Simulation summary

With RPA@r2SCAN, we obtain for GaB2N2As (Fmm2) a formation energy of -0.30 eV/atom. With DFT (LDA), we obtain for barium gold hafnium selenide (BaAu2HfSe4) (#23) (remark: doubtful: it includes the strain energy of another functional's geometry) a formation energy of -0.94 eV/atom.